Computed values

YIn(PO₄)₂ (I4̄m2) | DD-r²SCANH with spin-orbit coupling | calculated band gap: 7.14 eV
Ag₂ZnGeTe₄ (I4̄), (123) surface plane | r2SCAN meta-GGA (remark: may be polar) | surface energy: 0.37 J/m2
BaCaNI (R3̄m), (011̄5) surface plane | r²SCAN+rVV10 (remark: may be polar) | surface energy: 0.47 J/m2
kyawthuite (BiSbO₄) (C2/c) | HSE06 hybrid DFT | calculated band gap: 4.29 eV
SiBr₂Cl₂ (P2₁/c) | rev-vdW-DF2 | calculated band gap: 4.24 eV
PON9 (P21/c), (021) surface | r²SCAN+rVV10 | surface energy: 0.16 J/m2
AlGeTe (R3̄m) | r2SCAN meta-GGA | density: 4.33 g/cm³ | energy above competing phases: -39 meV/atom | cohesive energy: 3.60 eV/atom
CLYC (Cs₂LiYCl₆), (111) surface plane | r²SCAN+rVV10 (remark: may be polar) | surface energy: 0.54 J/m2
lithium tantalum oxide Li₂Ta₄O₁₁ (R3̄c) | G0W0 from r²SCAN, before the exciton | calculated band gap by G0W0, before the exciton: 5.40 eV
lithium beryllium nitride LiBeN (P2₁/c) | diffusion Monte Carlo on cohesion (with LDA's fixed nodes, against r²SCAN) | correction by diffusion Monte Carlo to the cohesive energy: -0.11 eV per atom
Li-La-Co compound LiLa₁₂Co₆ (Im3̄) | r2SCAN meta-GGA | largest atomic moment: 0.93 μB | magnetisation: 0.01 T | size of the spin polarisation at Fermi level: 4 % | lead of parallel spins over the best other order: -16 meV per magnetic atom
indium tin telluride InSn₄Te₅ (R3̄m) | r2SCAN meta-GGA | energy of formation: -0.28 eV/atom